Within r²SCAN+D4, t-elemental selenium (under biaxial strain of -0.8% in the (10-10) plane) is found to have a strain energy per atom of 0.515 meV atom⁻¹ and a mean in-plane stress (negative in compression) of -0.363 GPa. half-Heusler YNiBi was studied in HSE, where its calculated band gap equals 0.3 eV.